DFT results

ωB97X-D3(BJ) run on exchange reaction GeH4(g) + Al(CH3)2Cl(g) → GeH3Cl(g) + AlH(CH3)2(g) finished: 298 K reaction entropy at 1 bar = 14.5 J/(mol K), ZPE correction to ΔH_rxn = -1.5 kJ/mol
ωB97X-D3(BJ) run on Ir(Me-amd)(CO)2 + NH2 → Ir(CH3NC(CH2)NCH3)(CO)2 + NH3 in the gas phase, Me-amd: N,N'-dimethylacetamidinate finished: 298 K reaction entropy at 1 bar = -4.5 J/(mol K), ZPE correction to ΔH_rxn = 4.5 kJ/mol